Calculated properties

At the MPB, on r2SCAN with the gap of HSE06 level, LT-Mo2O8Zr shows a short-wavelength limit of anomalous group-velocity dispersion in a waveguide of 749 nm. At the MPB, on r2SCAN with the gap of HSE06 level, orthorhombic AsInS3 in Cmc21 (remark: the shortest wavelength that was tried) shows a short-wavelength limit of anomalous group-velocity dispersion in a waveguide of 992 nm. At the MPB, on r2SCAN with the gap of HSE06 level, cubic CdO4Sr3 in Pm-3m shows a short-wavelength limit of anomalous group-velocity dispersion in a waveguide of 953 nm. At the MPB, on r2SCAN with the gap of HSE06 level, Pb4Zr3TiO12 in I4mm shows a short-wavelength limit of anomalous group-velocity dispersion in a waveguide of 627 nm. At the MPB, on r2SCAN+rVV10 level, monoclinic B2O6Pb3 in C2/m (gap: own) shows a short-wavelength limit of anomalous group-velocity dispersion in a waveguide of 794 nm. At the MPB, on r2SCAN+rVV10 with the gap of G0W0@r2SCAN level, half-Heusler BiLiMg in F-43m (gap: G0W0) shows a short-wavelength limit of anomalous group-velocity dispersion in a waveguide of 987 nm. At the MPB, on r2SCAN with the gap of HSE06 level, Sc2Ti2O7 in C2/m shows a short-wavelength limit of anomalous group-velocity dispersion in a waveguide of 652 nm. At the MPB, on r2SCAN+rVV10 with the gap of HSE06 level, tetragonal InNaTe2 in I4/mcm (remark: the shortest wavelength that was tried) shows a short-wavelength limit of anomalous group-velocity dispersion in a waveguide of 1025 nm. At the MPB, on r2SCAN with the gap of HSE06 level, Sb2S3 in Pnma (remark: the shortest wavelength that was tried) shows a short-wavelength limit of anomalous group-velocity dispersion in a waveguide of 819 nm. According to MPB, on r2SCAN+rVV10 with the gap of HSE06, tetragonal Ba2HfS4 in I4/mmm has a short-wavelength limit of anomalous group-velocity dispersion in a waveguide of 952 nm. At the MPB, on r2SCAN with the gap of HSE06 level, SrCa3Ti4O12 in Pm shows a short-wavelength limit of anomalous group-velocity dispersion in a waveguide of 675 nm. According to MPB, on r2SCAN with the gap of HSE06, CdGeO3 ilmenite in R-3 has a short-wavelength limit of anomalous group-velocity dispersion in a waveguide of 652 nm. According to MPB, on r2SCAN with the gap of HSE06, ilmenite NaBiO3 in R-3 has a short-wavelength limit of anomalous group-velocity dispersion in a waveguide of 840 nm. At the MPB, on r2SCAN+rVV10 with the gap of HSE06 level, cubic B3LiN6Sr4 in Im-3m shows a short-wavelength limit of anomalous group-velocity dispersion in a waveguide of 700 nm. According to MPB, on r2SCAN with the gap of HSE06, K2Ca2Ge2O7 in P-31m has a short-wavelength limit of anomalous group-velocity dispersion in a waveguide of 658 nm. At the MPB, on r2SCAN with the gap of HSE06 level, rhombohedral O9Ra3Y4 in R32 shows a short-wavelength limit of anomalous group-velocity dispersion in a waveguide of 641 nm. At the MPB, on r2SCAN+rVV10 with the gap of HSE06 level, HgBeTe2 in I-42d shows a short-wavelength limit of anomalous group-velocity dispersion in a waveguide of 827 nm. According to MPB, on r2SCAN with the gap of HSE06, orthorhombic CuInMg2Se4 in Pmn21 (gap: HSE06) has a short-wavelength limit of anomalous group-velocity dispersion in a waveguide of 1011 nm. According to MPB, on r2SCAN with the gap of HSE06, tetragonal O7Pb3Ti2 in I4/mmm has a short-wavelength limit of anomalous group-velocity dispersion in a waveguide of 644 nm. According to MPB, on r2SCAN with the gap of HSE06, triclinic LiNb2O5 in P1 has a short-wavelength limit of anomalous group-velocity dispersion in a waveguide of 1035 nm. According to MPB, on r2SCAN with the gap of HSE06, Sr2GaTaO6 in P4/mcc has a short-wavelength limit of anomalous group-velocity dispersion in a waveguide of 598 nm. According to MPB, on r2SCAN with the gap of HSE06, monoclinic Al4O8Ti in C2/m has a short-wavelength limit of anomalous group-velocity dispersion in a waveguide of 712 nm. At the MPB, on r2SCAN+rVV10 with the gap of HSE06 level, tetragonal Be2CaN2 in I4/mcm shows a short-wavelength limit of anomalous group-velocity dispersion in a waveguide of 686 nm. According to MPB, on r2SCAN with the gap of HSE06, tetragonal ordered Ba0.875Sr0.125TiO3 in I4mm has a short-wavelength limit of anomalous group-velocity dispersion in a waveguide of 676 nm.